Computed values

ordered Ga0.5Al0.5As in P-4m2, tetragonal, -4.5% biaxial strain in the (001) plane, other dimensions held; GW (G₀W₀@PBE); calculated smallest valence-to-conduction band gap at the same k-point: 1.824 eV
ordered Mg0.5Zn0.5Se in R3m, rhombohedral, +0.5% uniaxial strain along [11-20]; HSE06@PBE; calculated smallest valence-to-conduction band gap at the same k-point: 2.616 eV
Ba3SnTi2O9 in P4/mmm, +0.5% biaxial strain in the (100) plane; PBE0+D3(BJ)-ATM; calculated smallest valence-to-conduction band gap at the same k-point: 4.079 eV
HfZr2O6 in C2, -2% uniaxial strain along [001]; HSE06@PBE; calculated smallest valence-to-conduction band gap at the same k-point: 6.185 eV
Sc2InN3 in P4/mmm, tetragonal, +4.5% uniaxial strain along [001]; DFT-PBEsol; calculated smallest valence-to-conduction band gap at the same k-point: 0.281 eV
HfPbSi2O8 in Pmmm, orthorhombic; PBE0@PBE; calculated smallest valence-to-conduction band gap at the same k-point: 2.737 eV
cubic lanthanum aluminate, +0.75% shear strain between [110] and [001]; DFT-PBE; calculated smallest valence-to-conduction band gap at the same k-point: 3.592 eV; vs measured: unstrained LaAlO3 (perovskite, R-3c): band gap 5.6 eV
Li2CdSiO4 in C2221; HSE06@PBE; calculated smallest valence-to-conduction band gap at the same k-point: 4.424 eV